compound & space group & theory & remark & formation energy [eV/atom] \\
\hline
Ti$_4$CdC$_2$P & P$\bar{6}$m2 & DFT-HSE06 & - & -0.90 \\
LiVOsSn & F-43m & MS-PBEl & - & -0.23 \\
HfGeP & P4/nmm & revTPSS & doubtful: it includes the strain energy of another functional's geometry & -0.82 \\
cubic Laves phase CaRh$_2$ & - & DFT (LDA) & - & -0.41 \\
Sc$_2$InN & P6$_3$/mmc & DFT-PBEsol & - & -1.29 \\
Ti$_2$MoRu$_9$ & P$\bar{3}$m1 & PET-MAD-S 1.6 (machine-learned potential) & - & -0.14 \\
GaIn$_4$As$_3$N$_2$ & Imm2 & r2SCAN+SOC & doubtful: it includes the strain energy of another functional's geometry & -0.19 \\
CsBeAs & C2/m & vdW-DF3-opt1 & - & -0.50 \\